Calculated properties

compound  space group  system  functional  remark  result
α-cristobalite SiO2(101) with 4.9 single silanols per nm²  -  etch step (*NH)SiF(CH3)2 + H2O(g) → *NH2 + SiF(CH3)2(OH)(g) (H2O breaking the last Si-N back bond), 1.63 nm² cell  transition-state theory on rev-vdW-DF2//r2SCAN+rVV10  r2SCAN+rVV10 missed its lab check on barriers  log₁₀[r(1 Torr, 25 °C)/s⁻¹] for reaction from the gas phase (r per free site) -6.9; log₁₀[r(1 Torr, 250 °C)/s⁻¹] for reaction from the gas phase (r per free site) -3.0; log₁₀[r(1 Torr, 600 °C)/s⁻¹] for reaction from the gas phase (r per free site) -0.7; log10 of the rate constant in s⁻¹ for reaction from the adsorbed state at 25 °C -3.8; log10 of the rate constant in s⁻¹ for reaction from the adsorbed state at 250 °C 3.3; log10 of the rate constant in s⁻¹ for reaction from the adsorbed state at 600 °C 7.1
ML WS2  -  one impact of a neutral 25 eV Ar atom, normal incidence (polar angle 0°), impact parameter 0.1 Å to the highest W atom and 1.77 Å and 1.80 Å to two top-layer S atoms, slab temperature 0 K, depths below the host's topmost atom, negative above  r2SCAN molecular dynamics  one trajectory, not a mean  slab KE at t = 1.2 fs 0.00 eV; slab KE at t = 7.1 fs 0.00 eV; slab KE at t = 13.1 fs 0.01 eV; slab KE at t = 19.4 fs 0.22 eV; slab KE at t = 27.1 fs 2.21 eV; slab KE at t = 38.6 fs 6.45 eV
InGaZnO4 quenched into the amorphous state at 270 K ps⁻¹  -  O atom (bonded to 1 In, 1 Ga and 1 Zn; 3.38 Å from the defect) at interstitial H (charge -1; as a hydroxyl; nearest metals In at 2.4 Å, In at 2.6 Å, Zn at 2.6 Å, Zn at 2.8 Å and Ga at 2.9 Å)  LAK on r2SCAN geometries  such values missed their lab check; a learned potential made the glass; it may ionize in a larger cell; metals trap two of the electrons, and in HSE06 such forms are almost never as stable as charge +1; includes a lasting rearrangement of the glass  ¹⁷O quadrupole coupling constant (C_Q) 4.32 MHz
indium gallium oxide (amorphous, 1 In per 1 Ga)  -  O atom (bonded to 2 In and 1 Ga; 2.67 Å from the defect) at interstitial H (charge -1; as H on metal; nearest metals In at 1.8 Å, In at 2.2 Å, In at 2.5 Å, Ga at 3.0 Å and Ga at 3.2 Å)  HSE06 on r2SCAN geometries  such values missed their lab check; a learned potential made the glass; usually not the lowest form at this charge  ¹⁷O quadrupole coupling constant (C_Q) 5.07 MHz
indium gallium oxide (amorphous, 1 In per 2 Ga)  -  O atom (bonded to 3 In and 1 Ga; 2.80 Å from the defect) at an O vacancy (charge 0; the missing O was bonded to 2 Ga; nearest metals Ga at 1.6 Å, Ga at 1.7 Å, Ga at 2.6 Å, In at 3.3 Å and In at 3.5 Å)  r2SCAN meta-GGA  not checked against measurements; a learned potential made the glass; with the core hole its sign may differ  initial-state O 1s core-level binding energy shift relative to the O average in the defect-free film 0.61 eV; initial-state O 1s core-level binding energy shift relative to the same atom in the defect-free structure 0.03 eV
gallium zinc oxide (amorphous, 5 Ga per 1 Zn)  -  Ga atom (bonded to 4 O and 1 H; to 4 O without the defect; 1.65 Å from the defect) at interstitial H (charge -1; as H on metal; nearest metals Ga at 1.6 Å, Ga at 1.6 Å, Ga at 2.9 Å, Ga at 3.0 Å and Ga at 3.3 Å)  r2SCAN meta-GGA  not checked against measurements; a learned potential made the glass; usually not the lowest form at this charge; without the cell's charged background, about 0.2 eV higher per unit of positive charge; with the core hole its sign may differ  initial-state Ga 1s core-level binding energy shift relative to the Ga average in the defect-free film -0.01 eV; initial-state Ga 1s core-level binding energy shift relative to the same atom in the defect-free structure -0.28 eV
adsorbed Al monomer at a type-B step (triangular microfacet) on Re(0001)  -  -  transition-state theory on r2SCAN+rVV10  this method missed its lab check on barriers; the prefactor is assumed, and may be tenfold off  Γex per path for step descent at 25 °C 0.0025 s⁻¹; Γex per path for step descent at 100 °C 2.8 s⁻¹; Γex per path for step descent at 250 °C 8400 s⁻¹; Γex per path for step descent at 400 °C 720000 s⁻¹
the gas-phase ligand exchange Hf(CH3)F3 + Al(CH3)3 → Hf(CH3)2F2 + Al(CH3)2F  -  -  collision-limit rate theory on PW6B95-D3(BJ)//ωB97X-D3(BJ)  not checked against measurements; no saddle was found, and the real rate may be far lower; the pair may be trapped as a complex  common logarithm of an upper bound on the second-order rate coefficient in cm³ molecule⁻¹ s⁻¹ at 100 °C in the infinite-pressure limit -11.8; common logarithm of an upper bound on the second-order rate coefficient in cm³ molecule⁻¹ s⁻¹ at 200 °C in the infinite-pressure limit -11.1; common logarithm of an upper bound on the second-order rate coefficient in cm³ molecule⁻¹ s⁻¹ at 300 °C in the infinite-pressure limit -10.7; common logarithm of an upper bound on the second-order rate coefficient in cm³ molecule⁻¹ s⁻¹ at 400 °C in the infinite-pressure limit -10.3
cubic Al4Sb3As  P-43m  Zn dopant on an Al site (Zn_Al), ordered phase of the alloy  r2SCAN+rVV10 with HSE06 band edges  this method missed its lab check  most positive stable charge state 0.00 e; lowest stable charge state -1 e
HfO2  -  recoiling Hf atom, monoclinic baddeleyite structure, axes a < b < c, β = 99°, bonded to 7 O, 192-atom cell at 0 K, kicked about 3° off the line of one of its bonds, away from that neighbour, 16° from pointing at a bonded neighbour, 68° from the c axis, on a line that passes 0.6 Å from the O atom 2.1 Å ahead, one trajectory after a recoil of 61.6 eV  PBEsol on r2SCAN geometries  not checked against measurements  maximum potential energy along the trajectory relative to the perfect crystal 40.19 eV
amorphous In-Ga-Zn-O (In:Ga:Zn = 5:1:3)  -  O atom (bonded to 3 In and 1 Zn; 3.12 Å from the defect) at an O vacancy holding one H (charge +1; as H on metal; the missing O was bonded to 2 In and 2 Zn; nearest metals Zn at 1.8 Å, In at 2.2 Å, In at 2.2 Å, Zn at 2.9 Å and Zn at 3.5 Å)  r2SCAN meta-GGA  not checked against measurements; a learned potential made the glass; without the cell's charged background, about 0.2 eV higher per unit of positive charge; with the core hole its sign may differ  initial-state O 1s core-level binding energy shift relative to the O average in the defect-free film 0.41 eV; initial-state O 1s core-level binding energy shift relative to the same atom in the defect-free structure 0.04 eV
BN  F-43m  interstitial Sb, in the lowest form on its migration path  DFT (PBEsol)  depends on the cell's size; a rival form or path lies close; not checked against measurements  algebraically smallest eigenvalue of Pij, the elastic dipole tensor, in the +3 charge state with EF at the valence-band edge (positive if the crystal expands) 53.1 eV; intermediate principal double-force moment of the defect (elastic dipole, positive = expansive), charge +3, Fermi level at the top of the valence band 61.8 eV; maximum principal elastic dipole, charge +3, EF − E_VBM = 0 (positive for expansion) 61.8 eV